Within PBE+D3(BJ), orthorhombic BeZnSeTe in Pmm2 ((100) plane strained biaxially by +3.6%, remaining dimensions unchanged) is found to have a lowest optical phonon frequency at Γ (imaginary shown as negative) of 44.96 1/cm. Within GGA-PBE, monoclinic InGaScAlO6 in Cm (pressurized to 5 GPa) is found to have a volume of 11.8 Å³/atom. Within GGA-PBE, ScAu2FeO4 in C2/m (+1% biaxial strain in the (001) plane) is found to have a calculated bandgap energy of 0.15 eV. Within optB88-vdW, VWGe2Si2 in P4/mmm (-1% biaxial strain in the (001) plane) is found to have an electronic density of states near the Fermi level (within about 0.2 eV) of 0.361 states/eV per atom, an E(ε) − E(0) of 3.183 meV/atom and a mean in-plane normal stress in the tension-positive convention of -3.564 GPa. Within GGA-PBEsol, rhombohedral Sr2NCl in R-3m ((0001) plane strained biaxially by +2%, remaining dimensions unchanged) is found to have a low-frequency dielectric constant of 16.8. orthorhombic PdNiGe2 in Pmn21 was studied in GGA-PBEsol, where its volume equals 14.6 Å³/atom. Within PET-MAD-S 1.6+D3(BJ) (machine-learned potential), As4S4TeSe in Imm2 (-1.5% uniaxial strain along [100]) is found to have a volume of 27.6 Å³/atom. Within LDA, orthorhombic NaNbO3 in Pna21 ((001) in-plane biaxial strain of +3%) is found to have an a of 5.600 Å, a unit-cell edge length b of 5.521 Å and a crystallographic density Dx of 4.656 g/cm³. In experiments on unstrained NaNbO3 (orthorhombic, Pbcm), the density is 4.55 g/cm³. Within r²SCAN, monoclinic ThCN in C2/m ((100) in-plane biaxial strain of -1%) is found to have a lowest optical phonon frequency at Γ (imaginary shown as negative) of 92.86 1/cm, a ⟨ε∞⟩ of 6.591 and a n_avg (long-wavelength limit, mean over directions) of 2.567. monoclinic TeSe5 in C2 ((010) in-plane biaxial strain of +0.5%) was studied in GGA-PBEsol, where its volume equals 25.5 Å³/atom. Within vdW-DF-C09, MnP-type FeP ((010) plane strained biaxially by +3%, remaining dimensions unchanged) is found to have a calculated bandgap energy of 0.00 eV. trigonal BaGa2H2 in P-3m1 (+1.5% [0001] uniaxial strain) was studied in GGA-PBEsol (remark: without LO-TO splitting), where its highest Γ-point phonon frequency equals 1400 1/cm. Cu2SeTe in P-6m2 (+1.6% uniaxial strain along [0001]) was studied in r²SCAN, where its electronic density of states near the Fermi level (within about 0.2 eV) equals 0.583 states/eV per atom, its avg. Fermi velocity vF equals 6.180 10⁵ m/s, its E(ε) − E(0) equals 0.613 meV/atom and its applied uniaxial stress (σ > 0 for tension) equals 0.559 GPa. Within GGA-PBE, trigonal Ru2RhPt in P3m1 (remark: doubtful: the k-mesh, or the interpolation on it, may be too coarse) is found to have an electronic density of states near the Fermi level (within about 0.2 eV) of 1.231 states/eV per atom. Within GGA-PBEsol, tetragonal TaRhCo2 in P4/mmm is found to have a product of resistivity and electron mean free path in the ab plane of 9.864 10⁻¹⁶ Ω m² and a ρλ along the c-axis of 9.161 10⁻¹⁶ Ω m². Al5P3As2 in R3m was studied in GGA-PBE, where its conduction-band effective mass equals 0.33 m_0. zinc blende GeC ((001) in-plane biaxial strain of +3%) was studied in GFN1-xTB (tight binding), where its hole effective mass (harmonic mean over directions) equals 0.460 m_0, its E(ε) − E(0) equals 19.12 meV/atom and its mean in-plane normal stress in the tension-positive convention equals 7.959 GPa. Within GGA-PBEsol, orthorhombic Fe3Cu in Cmmm is found to have a formation energy of 0.15 eV per atom. YN in P4/nmm was studied in WC, where its energy relative to the rock-salt phase equals 505.7 meV/atom. rhombohedral ZrSn3S8 in R-3m (+1.6% [0001] uniaxial strain) was studied in HSE03, where its calculated minimum direct band gap equals 1.336 eV. Within GGA-PBE, monoclinic Li5HfP3 in C2/c ((001) in-plane biaxial strain of -0.8%) is found to have an a of 13.20 Å, a unit-cell edge length b of 5.973 Å, a lattice parameter c of 8.470 Å, a crystallographic density Dx of 3.210 g/cm³, an average nearest-neighbour interatomic distance of 2.526 Å and a shortest Li–X distance (X in the first shell) of 2.502 Å. Zr3Ga2 in P4/mbm was studied in PET-MAD-S 1.6 (machine-learned potential), where its formation energy equals -0.62 eV per atom. Within GGA-PBE, monoclinic MnSiCO in Cm ((001) in-plane biaxial strain of +1.5%) is found to have a volume of 11.6 Å³/atom. Within GGA-PBE, monoclinic Pb2AsTaS6 in C2/m (remark: doubtful) is found to have a hole effective mass (harmonic mean over directions) of 0.424 m_0. Within PBE+D3, tetragonal CsAgF2 in P4/mmm is found to have a lowest optical phonon frequency at Γ (imaginary shown as negative) of -132.5 1/cm. Within PET-OMAD-S (machine-learned potential), auricupride (AuCu3) is found to have a Voigt–Reuss–Hill shear modulus of 48.43 GPa, a modulus of elasticity (Hill average) of 131.3 GPa, an elastic constant C11 of 191.4 GPa, an elastic constant C12 of 130.9 GPa, an elastic constant C44 of 66.40 GPa and a VRH Poisson's ratio of 0.355. In experiments on it, the C11 is 190.7 GPa (single crystal), the C12 is 135 GPa (L1_2, single crystal, 298 K) and the C44 is 66.3 GPa (fcc, single crystal, ordered). In experiments on AuCu3 (fcc, Fm-3m), the Young's modulus is 114.74 GPa (polycrystal). monoclinic ZrSe2 in P21/c was studied in r²SCANh, where its calculated bandgap energy equals 0.97 eV. Experiment gives ZrSe2 (1T, P-3m1) a band gap of 1.1 eV. Within HSE06@PBE, tetragonal Hf3ZrO8 in I-42m is found to have a calculated bandgap energy of 6.41 eV. rhombohedral Y2GaInN4 in R3m (constrained to the Y2ScInN4 lattice) was studied in GGA-PBE, where its calculated minimum direct band gap equals 1.221 eV. monoclinic GaAl2BN4 in Pm was studied in GGA-PBE, where its conduction-band effective mass equals 0.34 m_0. cubic Mn3ZnN in Pm-3m was studied in r²SCAN, where its electronic density of states near the Fermi level (within about 0.2 eV) equals 0.349 states/eV per atom, its spin polarization ratio near the Fermi energy equals -56.18 % and its max. atomic spin moment ms equals 3.478 Bohr magnetons. Experimentally, it has an ordered moment of 1 μB (cubic, for Mn, 4.2 K, Mn II site). monoclinic Na4NiPdAs4 in C2/m was studied in PET-OMat-S (machine-learned potential) (remark: without LO-TO splitting), where its highest Γ-point phonon frequency equals 315 1/cm.